First-principles data

Compound & Symmetry & Case & Method & Result \\
\hline
GeSi$_2$N$_4$ & R3m & - & r2SCAN+rVV10 & E$_f$ -0.87 eV/atom \\
VMnO$_4$ & Pmn2$_1$ & (100) surface plane, 5.7 Å thick & DFT-PBE & average nearest-neighbor distance ⟨d$_{NN}$⟩ 1.736 Å; film thickness (nucleus to nucleus) 6.196 Å; shortest interatomic distance d$_{min}$ 1.595 Å \\